Computed values

1. non-crystalline SiO2 with 4.1 surface OH groups per square nanometer, reaction [C2H3O2]* + MoF6 → F* + [C2H3O2]MoF5 at a full inhibitor layer of acetic acid (bound by AcOH + OH* → C2H3O2* + H2O; 3.4 per nm²), less one molecule per cell,, 1.45 nm² cell, gas at 10 Pa: transition-state theory on HSE06-D3(BJ)//r²SCAN+rVV10 (remark: not checked against measurements; from a constrained structure, not a true saddle; one patch of a glass that a learned potential made; the slab has a lower form; with estimated vibrations) log10 of the site-normalised net rate (s⁻¹) at 250 °C, parallel reactions not considered -7.2, log10 of the site-normalised net rate (s⁻¹) at 400 °C, parallel reactions not considered -5.6, log10 of the site-normalised net rate (s⁻¹) at 550 °C, parallel reactions not considered -4.5